First-principles data

formula; space group; system; theory; remark; result
intermetallic MnCoPt6; P4mm; -; PBEsol; -; "a 3.851 Å; unit-cell parameter c 7.714 Å; mass density 18.64 g/cm^3; mean nearest-neighbour (NN) spacing 2.705 Å; min. Co–1NN distance 2.691 Å; largest Co–ligand distance in the first coordination shell 2.729 Å"
Hg2SeTe; P3m1; -; PBE; -; lowest zone-center optical phonon frequency (negative if imaginary) 18.39 cm⁻¹
Mo6Co6C; Fd-3m; -; PBE; -; formation enthalpy -0.06 eV/atom
intermetallic Pr3Ni3Bi4; I-43d; -; PBE; -; formation enthalpy -0.59 eV/atom
Au; Im-3m; -; LDA; -; "density of states within about 0.2 eV of the Fermi energy 0.295 states/eV per atom; ⟨v_F⟩ 13.62 10⁵ m/s; elastic constant C11 197.3 GPa; elastic constant C12 197.0 GPa; elastic constant C44 94.45 GPa"
Mg4MnO5 (magnesium manganese oxide); R-3m; uniaxial strain ε = -1.6% along [0001]; PBE; -; volume 9.8 A^3/atom
BaPbSn2O6 (barium lead tin oxide); P4/mmm; (001)-plane biaxial strain: -1.6%; PBE; -; conduction-band effective mass 0.22 m_0
SnSi2 (tin silicide); Imma; under 3 GPa; GFN1-xTB (tight binding); -; volume 23.8 A^3/atom
Al8As7Sb; Pm; -1.2% uniaxial strain along [010]; HSEsol; -; theoretical min. direct gap 1.913 eV
ordered Sc0.5Ga0.5N; P3m1; (11-20)-plane biaxial strain: +3%; PBEsol; -; "lowest zone-center optical phonon frequency (negative if imaginary) 137.5 cm⁻¹; average high-frequency dielectric constant 6.703; long-wavelength index of refraction (isotropic average) 2.589"
InGaO3 (indium gallium oxide); Cm; (001)-plane biaxial strain: +3.6%; PBEsol; -; "largest In–ligand distance in the first coordination shell 2.242 Å; out-of-plane strain normal to (001) -1.871 %"
TiNbO4 (titanium niobium oxide); I-4m2; -; PBEsol; -; net magnetization 0.11 μB/atom
intermetallic LuCr6Ga6; P6/mmm; -; PBE; -; maximum spin magnetic moment on a single atom 0.000 μB
MoSe2 (molybdenum selenide); -; two-dimensional (2D) nanosheet, +1.5% in-plane biaxial strain; PBE; -; "strain energy 5.402 meV per atom; average in-plane stress (tensile positive) 1.860 N/m"
PtCoNi2B2 (platinum cobalt nickel boride); Fmm2; -; WC; -; "density of states within about 0.2 eV of the Fermi energy 0.637 states/eV per atom; spin polarization near E_F -9.58 %; maximum spin magnetic moment on a single atom 0.879 μB"
ordered Ge0.5Si2.5N4; Pm; (010)-plane biaxial strain: +1.5%; PBEsol; -; "strain energy 7.898 meV per atom; ⟨σ_∥⟩ (tension positive) 7.761 GPa"
MgCd2ZnO4; P3m1; -4.5% biaxial strain in the (0001) plane; PBEsol; -; out-of-plane strain normal to (0001) 4.086 %
MgZn2Te3; Pmm2; -; PBEsol; -; theoretical energy gap 1.25 eV
Mg2CdZnSe4 (magnesium cadmium zinc selenide); P4mm; -; r²SCAN; doubtful: it includes the strain energy of another functional's geometry; formation enthalpy -1.00 eV/atom
HfWCN; P4/mmm; with the lattice vectors of HfNbCN; r²SCAN; -; "density of states within about 0.2 eV of the Fermi energy 0.420 states/eV per atom; ⟨v_F⟩ 7.054 10⁵ m/s"
WRe3O12 (tungsten rhenium oxide); Pmm2; -; vdW-DF; doubtful; density of states within about 0.4 eV of the Fermi energy 0.361 states/eV per atom
intermetallic AuAgSn3; C2; uniaxial strain ε = +1.5% along [100]; r²SCAN; -; "largest Au–ligand distance in the first coordination shell 2.963 Å; strain averaged over the two transverse directions -0.527 %"
PtAgCu4; Cm; -; PBE; -; density of states within about 0.2 eV of the Fermi energy 0.321 states/eV per atom
Ba2AgInO4 (barium silver indium oxide); P4/mmm; -; r²SCAN; doubtful: it includes the strain energy of another functional's geometry; formation enthalpy -2.03 eV/atom
GaAl3PSbAs2; Amm2; (001)-plane biaxial strain: +1.2%; GFN1-xTB (tight binding); -; "strain energy 1.487 meV per atom; ⟨σ_∥⟩ (tension positive) 0.840 GPa"
SbNbO4; P-1; -; r²SCAN+D3(BJ)-ATM; -; formation enthalpy -2.27 eV/atom
Hf2ZrS6 (hafnium zirconium sulfide); R-3; -; GW (G0W0 from PBE); -; theoretical min. direct gap 2.281 eV
cubic double perovskite ScBa2TaO6; -; P4/mmm ordering, 100% unlike pairs; HSE06; doubtful: it includes the strain energy of another functional's geometry; energy relative to the ordered Pmm2 structure -65.00 meV per atom
ordered Cd0.5Hg0.5Se; P3m1; uniaxial strain ε = +2.4% along [1-100]; PBE; -; strain averaged over the two transverse directions -0.840 %
wolframite NiWO4; -; -; PBE; -; net magnetization 0.33 μB/atom
Cd3S2Se; C2; -; PBE+D3(BJ); doubtful; "mean nearest-neighbour (NN) spacing 2.557 Å; a 6.922 Å; lattice constant b 3.974 Å; unit-cell parameter c 9.605 Å; mean distance between the cadmium site and the 2 closest atoms 2.575 Å"
Se; P3_121; uniaxial strain ε = +2% along [0001]; PBE+D3; -; "strain energy 2.118 meV per atom; tension-positive uniaxial stress 1.324 GPa"